Calculated properties

| Crystal | Symmetry | Case | Theory | Remark | Result |
|---|---|---|---|---|---|
| c-Si | - | Al(Si)–Pt(Si), spin state with total moment 0 μB for defect charge +1 and 1 μB for defect charge 0 | HSE06 | - | donor level (+/0) above E_v 0.34 eV; donor level (+/0) below E_c 0.80 eV |
| an extra Ru atom in amorphous Ge2As3Se5 | - | mean over cells' lowest sites | r2SCAN | not checked against measurements; a learned potential made the glass; the guest binds to a flaw of the glass in some cells; charge or spin leaves the guest in some cells; a charge between them is left out, as it didn't stay on the guest; inside a band | transition level (4+/2+) above E_v -0.50 eV |
| reaction Ru(Me-amd)2(CO)2* → Ru(CH3NC(CH3)NCH2)(Me-amd)(CO)2* + H* on Ru(0001) precovered with 3.8 NH per nm² | - | 1.59 nm² cell, Me-amd: N,N'-dimethylacetamidinate | rev-vdW-DF2 | this method missed its lab check on clean surfaces' barriers; the clean surface was searched harder than the layer | coverage-induced shift of the transition-state energy from its clean-surface value, both relative to the gas phase 1.08 eV |
| In-Zn-O in the amorphous phase (In:Zn at. ratio 5:1) | - | O atom (neighbours In at 2.13 Å (which has 5 O), In at 2.14 Å (5 O), In at 2.25 Å (6 O), In at 2.37 Å (6 O)), defect-free melt-quenched model 1, after rearrangement to a lower-energy configuration, 1 eV broadening, energies calibrated against the measured peak of ZnO | r2SCAN with a full core hole | not checked against measurements; a learned potential made the glass | X-ray absorption cross-section σ at O K-edge peak 1 of 2 1.31 Mb; peak absorption cross section at the oxygen K edge (2nd peak out of 2) 0.69 Mb |
| O-deficient orthorhombic Pca2_1 ZrO₂ with uncompensated vacancies on 1.56% of the O sites | - | epitaxial (001) film, in-plane biaxial strain of 0%, Zr₃₂O₆₃ supercell | r2SCAN+rVV10 | - | average anion off-centering along the polar direction, relative to the fluorite sites 0.298 Å |
| H₂O₂/HF-mediated oxidation of the Si-Si bond of SiH(OSiH₃)₂-SiH₃ (cluster model for native silicon oxide) in water | - | 3 extra waters included explicitly, relative to the preassociated etchant at 1 M, single-step oxidation path | r2SCAN-D4/SMD//B3LYP-D4 | this method missed its lab check | overall free-energy barrier ΔG‡ (25 °C, largest climb from the reactants or any earlier minimum) 57.0 kJ mol⁻¹; log₁₀(k_TST/s⁻¹) per bond (25 °C, [preassociated etchant] = 1 M) 2.8 |
| the gas-phase abstraction Sc(Me-amd)Cp2 + OH → Sc(CH3NC(CH3)NCH2)Cp2 + H2O | - | Me-amd: N,N'-dimethylacetamidinate | PW6B95-D3(BJ)//ωB97X-D3(BJ) | the same calculation in ωB97M-V missed its lab check on transition metals' reaction enthalpies | 298 K reaction enthalpy -139.6 kJ mol⁻¹ |
| chlorotrimethylsilane on the clean Re(0001) surface | - | associative (non-dissociative) adsorption at 0.95 nm⁻² | r2SCAN+rVV10 | this method missed its lab check; at best metastable, as a reacted form is lower in r2SCAN+rVV10 | energy of adsorption, negative when adsorption is favorable -0.84 eV |
| amorphous In-Ga-Zn oxide (In:Ga:Zn = 5:1:3) | - | In atom (with a share of the trapped electrons; neighbours O at 2.16, 2.29, 2.31, 2.32 and 2.43 Å; nearest metal In at 2.92 Å; 1.91 Å from the defect) at an O vacancy holding one H (charge -1; as H on metal; the missing O was bonded to 4 In; nearest metals In at 1.8 Å, In at 1.9 Å, In at 2.1 Å, In at 2.8 Å and Ga at 3.7 Å) | LAK on r2SCAN geometries | such values missed their lab check, which had only other elements; a learned potential made the glass; it may ionize in a larger cell; metals trap two of the electrons, and in HSE06 such forms are almost never as stable as charge +1 | ¹¹⁵In nuclear quadrupole coupling constant (C_Q) 210 MHz; EFG asymmetry parameter η 0.88 |
| reaction of Cu(iPr-amd) with O in the gas phase to form Cu(CH₃CH(CH₃)NC(CH₃)NC(CH₃)CH₃) + OH | - | iPr-amd: N,N'-diisopropylacetamidinate | ωB97X-D3(BJ) | - | entropy of reaction at 298 K and 1 bar 25.0 J/(mol K); ΔZPE of reaction -11.5 kJ mol⁻¹ |
| amorphous In-Ga-Zn oxide (In:Ga:Zn = 1:2:1) | - | O atom (bonded to 2 Ga and 1 Zn; 2.74 Å from the defect) at an O vacancy holding one H (charge +1; as H on metal; the missing O was bonded to 1 In and 2 Ga; nearest metals Ga at 1.7 Å, In at 2.7 Å, Ga at 2.9 Å, Ga at 3.0 Å and Zn at 3.1 Å) | LAK on r2SCAN geometries | such values missed their lab check; a learned potential made the glass | ¹⁷O quadrupolar coupling constant C_Q -4.52 MHz |
| V₂N | P3̄1m | Si(V) defect | PBEsol on r2SCAN geometries | not checked against measurements | solution energy of Si relative to bulk Si and bulk V 2.34 eV |
| interstitial H near the interface of amorphous Al2O3 on ZnO(11-20) | - | 5.5 Å into ZnO from interface 1, bonded to 1 O in charge state +1 and to 3 Zn in charge state -1 | HISS | one site in one model; one charge is only metastable; the same calculation in HSE06 missed its lab check | thermodynamic charge-state transition energy (+1/0) from the valence band top of ZnO 4.97 eV; thermodynamic charge-state transition energy (+1/-1) from the valence band top of ZnO 3.80 eV |
| cubic BN | - | Cr(B) defect, charge -1, spin 2, about Cs symmetry, nucleus: N with 3 B at 1.49 to 1.51 Å and 1 Cr at 1.86 Å, 1.86 Å from the atom with the most spin, mean of 2 alike | HSE06 | - | ¹⁴N isotropic hyperfine coupling constant -2.03 MHz; ¹⁴N anisotropic hyperfine constant b (A∥ = a + 2b) 0.57 MHz; C_Q(¹⁴N) -2.88 MHz; EFG asymmetry parameter η 0.13; site spin magnetisation (Voronoi-cell integration) 0.064 electrons; spin-up minus spin-down s occupation in the atom's PAW sphere -0.003 electrons |
| α-cristobalite SiO₂(101) with single silanols (one OH per surface Si) at 4.9 per nm² | - | reaction O-SnCl* + Sb(SiMe3)3 → O-Sn(Sb(SiMe3)2)* + SiMe3Cl (ligand swap with a co-reactant; following O-H* + SnCl2 → O-SnCl* + HCl; the grafted Sn is bonded to one O and one OH of the surface), surface supercell of 1.63 nm² | r2SCAN+rVV10 | - | R(Sn-Sb) in the transition-state geometry, new bond 2.93 Å; R(Si-Cl) in the transition-state geometry, new bond 2.56 Å; TS bond length of the Sb–Si bond that is cleaved 2.96 Å; TS bond length of the Sn–Cl bond that is cleaved 2.74 Å; lower bound on the magnitude of the imaginary frequency at the transition state 124 cm^-1 |
| InGaZnO₄ | P2/m | Li(Zn)–Mg(Zn), Ga and Zn ordered in rows, charge +1, spin 1, about Cs symmetry, nucleus: In with 6 O at 2.15 to 2.26 Å, 3.1 Å from the atom with the most spin, mean of 2 alike | PBEsol on HSE06 geometries | the isotropic part lacks core polarization | ¹¹⁵In isotropic hyperfine constant -21.9 MHz; anisotropic ¹¹⁵In hyperfine interaction constant b (A∥ = a + 2b) -0.43 MHz |
| the gas-phase ligand exchange MoH2Cp2 + TiCl4 → MoHCp2Cl + TiHCl3 | - | - | transition-state theory with Eckart tunneling on ωB97M-V//ωB97X-D3(BJ) | not checked against measurements | log10 of the reaction efficiency k/k_coll at 100 °C in the high-pressure limit -17.0; log10 of the reaction efficiency k/k_coll at 200 °C in the high-pressure limit -14.7; log10 of the reaction efficiency k/k_coll at 300 °C in the high-pressure limit -13.2; log10 of the reaction efficiency k/k_coll at 400 °C in the high-pressure limit -12.1 |
| a 6-layer stack of MoS2 in AbA CaC AbA BcB CaC AbA stacking | - | sites lettered from the bottom, anions in capitals | LDA | not checked against measurements; the LDA lacks long-range dispersion | interlayer binding energy E_b per interface 12.56 meV Å⁻² |
| the second transition state in the aqueous cleavage of the Ge-O bond of Ge(OH)3-OSiH3 (a cluster model of SiGe's oxide) by F⁻ | - | 4 further explicit waters, etchant at 1 mol/L, associative path; at this point: Ge-O breaks | ωB97M-V/SMD//B3LYP-D4 | - | WBI of the Ge–O bond to the leaving group 0.10; IAO charge on the central Ge atom 1.80 e; IAO charge on the leaving O -1.04 e |
| the gas-phase protolysis BCl3 + PH3 → BCl2PH2 + HCl | - | - | PW6B95-D3(BJ)//ωB97X-D3(BJ) | - | 298 K reaction enthalpy 59.7 kJ mol⁻¹ |
| Bi at an Ru site in a-Ru₅₀Ta₅₀ | - | unweighted average over sites | r2SCAN | a learned potential made the glass | electrons lost by Bi according to Bader charge analysis -0.30 e; Bader volume of Bi 20.1 Å³; m_Bi 0 Bohr magnetons; d_NN of Bi 2.69 Å |
| thermal ALD of MoSi₂ on Si-terminated hexagonal MoSi₂(101̄1) from MoO₂Br₂, then SiCl₄, then H₂ | - | doses: 10 Pa for 2 s then 100 Pa for 10 s then 100 Pa for 10 s, with 5 s purges | a mean-field microkinetic model on r2SCAN+rVV10//rev-vdW-DF2 (worse than guessing on published processes) | this model missed its lab check; some by-products' volatility is assumed; saturation is unsure, as dense layers rebuild the surface; no growth of MoSi2, with solid SiO2 favoured; that may be false, as this functional puts deposition too far uphill | net Mo growth per cycle at 400 °C 0.00 atoms/nm²; net Si growth per cycle at 400 °C 0.016 atoms/nm² |
| extra O atom at an interstitial site near the amorphous La₂O₃/amorphous SiO₂ interface | - | 4.4 Å into the amorphous La2O3 from interface 1, bonded to 2 La + 1 Si at charge +2, bonded to 2 La + 1 Si at charge -2, Fermi level at the VBM of amorphous La2O3, against O2 molecules | r2SCAN | one site in one model; includes a wider rearrangement of the stack; the defect moves or rebonds away from this site; its depth differs with its charge; not checked against measurements | E^f (q = -2) 1.62 eV |
| ordered Ga₀.₈₇₅Al₀.₁₂₅As | F4̄3m | Ta(Ga) defect, ordered alloy, Wyckoff position 4a, coordinated by 4 As at an average distance of 2.46 Å | HSE06 | spin-orbit coupling matters here, and is left out; less sure for a partly filled d or f shell; a charge may not be stable | double donor level (2+/+) above E_v 0.17 eV; double donor level (2+/+) below E_c 1.31 eV |
| bare GaAs(110) | - | Ti atom (in C6H18N3Ti; bonded to 3 N, and to As of the surface) of the adsorbed product of the step Ti(NMe2)4 → Ti(NMe2)3* + NMe2*, coverage 0.74 per nm² | r2SCAN on r2SCAN+rVV10 geometries | the product may have lower forms; less sure, as electrons probably drifted into a level that the hole pulls down | atoms-in-molecules (AIM) charge on Ti with the core vacancy present and its charge counted 1.53 e; Bader electron gain ΔN of the adsorbate in response to core ionization (overestimates the transferred charge) 0.66 |
| InN(0001) surface with spectator H adatoms away from the reaction site | - | reaction In(CH3)3(g) + NH2* → NH(In(CH3)2)* + CH4(g) (exchange with a surface group; the two bonds swap partners) at a surface In atom, H on 3 of every 4 surface atoms, including a neighbouring In, 1.30 nm² slab cell | transition-state theory on rev-vdW-DF2//r2SCAN+rVV10 | not checked against measurements; a lower path may exist; the surface rearranged as it relaxed | log10 k_ads→TS (k in s⁻¹) at 400 °C 4.4; log10 k_ads→TS (k in s⁻¹) at 550 °C 5.8; log10 k_ads→TS (k in s⁻¹) at 700 °C 6.8 |
| (100)-(2×1) Si₀.₅Ge₀.₅ with one Cl on each dimer atom | - | etch step (*Ge)(*Si)GeCl2 + Cl(g) → (*Si)GeCl3 + *Ge• (Cl• breaking the Ge-Ge back bond; once the site has reacted with 1 Cl2), at a site where one Ge atom starts bonded to Cl at 2.18, Cl at 2.27, Si at 2.44, Ge at 2.53 Å, 1.22 nm² cell | r2SCAN+rVV10 | this method missed its lab check on barriers; includes the strain of a crowded layer; one random arrangement of the alloy; semilocal DFT tends to lower or remove radicals' barriers; the saddle may be that of another motion | reaction barrier with respect to the adsorbed reactant 0.11 eV; reverse activation energy 1.77 eV |
| reaction Ir(MeCp)* → Ir(cyclo[C(CH2)CHCHCHCH])* + H* on Ir(100) | - | - | RPBE//rev-vdW-DF2 | the barrier may be too low, as DFT didn't follow the whole path | forward activation barrier from the adsorbed reactant 1.29 eV |
| gaseous Zn(iBu) | - | name: isobutylzinc | binary-encounter-Bethe (BEB) theory on Hartree-Fock orbitals with an ωB97M-V threshold | this method missed its lab check | peak electron-impact total ionization cross section (TICS) 14.1 Å² |
| amorphous In-Ga oxide (In:Ga = 2:1) | - | O atom (bonded to 2 In and 2 Ga; 2.61 Å from the defect) at an O vacancy (charge 0; the missing O was bonded to 2 In and 1 Ga; nearest metals In at 1.7 Å, Ga at 1.9 Å, In at 2.4 Å, In at 3.4 Å and In at 3.4 Å) | r2SCAN | not checked against measurements; a learned potential made the glass; it may ionize in a larger cell; with the core hole its sign may differ | O 1s XPS binding energy shift (initial-state approximation) referenced to the mean of all O sites in the defect-free film -0.06 eV; O 1s BE shift (initial state only, same atom, defective minus pristine) 0.19 eV |
| an α-In2Se3-type monolayer of In2SSe2 (Se-In-S-In-Se from the bottom) | - | uniform polarization reversal at fixed lattice | r2SCAN | not checked against measurements | energy barrier for polarization switching 96.80 meV per 5-atom cell |
| amorphous HfO2 on amorphous InGaZnO4 | - | O atom (bonded to 3 Zn at 1.92 to 2.09 Å and 1 In at 2.10 Å; 2.9 Å from the defect's centre; 0.2 Å into the amorphous InGaZnO4 from the interface) at an O vacancy with added F (charge +1; 0.9 Å into the amorphous InGaZnO4 from the interface) in a stack | PBEsol ΔSCF on HSE06 geometries | atoms' shifts narrowly missed their lab check; one small model of the interface; includes a wider rearrangement of the stack | O 1s core-level shift with respect to the mean binding energy in the interior of a-InGaZnO₄ without the defect -0.08 eV; initial-state (IS) core-level shift ΔE_IS of O 1s, with the mean binding energy inside the defect-free amorphous InGaZnO₄ taken as zero -0.09 eV; O 1s final-state shift, referenced to the mean peak position in the interior of the pristine amorphous InGaZnO₄ 0.01 eV |